When a (411)-oriented surface of InNi₆Y₁₂ (space group Im3̄) is calculated with r2SCAN, the surface energy is 1.27 J/m2.

When CuGa3P2Se2 (space group P-4m2) is calculated with r2SCAN+rVV10, the density is 4.91 g/cm³, the energy above competing phases is 8 meV/atom and the cohesive energy is 3.74 eV/atom.

When Sr₂CaB₂O₆ (space group C2/c) (wavelength: 213, thickness: 1000, diameter: 30, bias: 2, gap: HSE06, bands: semilocal) is calculated with HSE06, with r2SCAN's spin-orbit correction, the calculated band gap in the photodiode is 6.40 eV.

We ran r2SCAN+rVV10 on Pm6HgSe4 (space group Cmcm) and found that its density is 7.59 g/cm³, its energy above competing phases is 11 meV/atom and its states at Fermi level is 0.52 per eV per atom.